1. La3YO6 in P3m1, neutral vacancy on the O sublattice (V_O) (site 4 of 6), 30-atom supercell, elemental reference states: SevenNet-l3i5 (machine-learned potential) ΔEf 6.59 eV
2. Nb2CN in R-3m, neutral vacancy on the C sublattice (V_C), 28-atom supercell, elemental reference states: DFT (PBEsol) ΔEf 0.99 eV
3. InGaAl2N4 in Pm, neutral Al-on-In antisite (Al_In), 32-atom supercell, elemental reference states: PET-OMAD-S (machine-learned potential) ΔEf -3.16 eV
4. KCuH3 in I4/mcm, neutral C interstitial, 30-atom cell, from the pure elements: PET-OMat-S (machine-learned potential) ΔEf 1.34 eV
5. ferroelectric lithium tantalate, neutral vacancy on the O sublattice (V_O), 40-atom supercell, elemental reference states: MS2 (remark: doubtful: it includes the strain energy of another functional's geometry) ΔEf 6.65 eV
6. ordered Mg0.25Zn0.75O in P-43m, neutral Mg-on-Zn antisite (Mg_Zn), 32-atom supercell, elemental reference states: PET-OMat-S (machine-learned potential) ΔEf -2.36 eV
7. α-titanium, neutral interstitial H atom (H_i), 36-atom supercell, elemental reference states: MACE-MPA-0 (machine-learned potential) ΔEf -0.62 eV
8. CaPtO3 in Cmcm, neutral Ca-on-Pt antisite (Ca_Pt), 30-atom supercell, elemental reference states: MACE-MPA-0 (machine-learned potential) ΔEf -3.39 eV
9. GaNbO4 in Pmc21, neutral O vacancy (site 2 of 4), 24-atom cell, from the pure elements: DFT (PBEsol) ΔEf 5.78 eV
10. HfSnS4 in P-3m1, neutral Sn-on-Hf antisite, 24-atom cell, from the pure elements: DFT (PBE) (remark: doubtful: it includes the strain energy of another functional's geometry) ΔEf 4.22 eV
11. ordered ZnS0.5Se0.5 in R3m, neutral vacancy on the S sublattice (V_S), 28-atom supercell, elemental reference states: DFT (PBE) (remark: doubtful: it includes the strain energy of another functional's geometry) ΔEf 3.29 eV
12. triclinic CaGe2O5, neutral vacancy on the O sublattice (V_O) (site 2 of 5), 32-atom supercell, elemental reference states: r2SCAN meta-GGA ΔEf 4.00 eV
13. wurtzite InAs in P63mc, neutral As interstitial, 36-atom cell, As-rich: SevenNet-l3i5 (machine-learned potential) ΔEf 1.81 eV
14. In4AlAs2Sb3 in Cm, neutral Sb-on-As antisite (next to 3 Al and 1 In), 30-atom cell, from the pure elements: SevenNet-0 (machine-learned potential) ΔEf 0.17 eV
15. VW2NbS8 in Pmm2, neutral vanadium-on-W antisite (site 2 of 2), 24-atom supercell, elemental reference states: DFT (PBE) (remark: doubtful: it includes the strain energy of another functional's geometry) ΔEf -0.14 eV
16. germanium in P-3m1, neutral interstitial O atom (O_i), 36-atom supercell, elemental reference states: DFT-LDA (remark: doubtful: it includes the strain energy of another functional's geometry) ΔEf -1.81 eV
17. Mo4Se3Te5 in Cm, neutral Mo vacancy (site 4 of 4), 24-atom cell, from the pure elements: PET-OMAD-S (machine-learned potential) (remark: doubtful: it includes the strain energy of another functional's geometry) ΔEf 3.92 eV
18. ordered Mg0.6Zn0.4O in R-3m, neutral vacancy on the Zn sublattice (V_Zn), 40-atom supercell, elemental reference states: PW91 (remark: doubtful: it includes the strain energy of another functional's geometry) ΔEf 5.05 eV
19. Ba3CaH8 in Pm-3m, neutral H vacancy, 48-atom cell, from the pure elements: DFT (PBE) ΔEf 0.20 eV
20. TiNiCu in I4mm, neutral Ti-on-Cu antisite (Ti_Cu), 27-atom supercell, elemental reference states: optB86b-vdW (remark: doubtful: it includes the strain energy of another functional's geometry) ΔEf 1.31 eV
21. Al2PAs in P3m1, neutral H interstitial, 48-atom cell, from the pure elements: r2SCAN+D4 (remark: doubtful: it includes the strain energy of another functional's geometry) ΔEf 2.21 eV
22. ordered Ge0.9Si0.1 in R3m, neutral vacancy on the Ge sublattice (V_Ge) (site 5 of 9), supercell size: 30 atoms, chemical potential limit: Si-rich: DFT (PBEsol) (remark: doubtful) ΔEf 2.33 eV
23. Nb4CoP in P4/mcc, neutral Co vacancy, 24-atom cell, from the pure elements: DFT (PBEsol) (remark: doubtful: it includes the strain energy of another functional's geometry) ΔEf 2.99 eV
24. Zr2CN in R-3m, neutral vacancy on the N sublattice (V_N), 28-atom supercell, elemental reference states: r2SCAN meta-GGA (remark: doubtful: it includes the strain energy of another functional's geometry) ΔEf 3.35 eV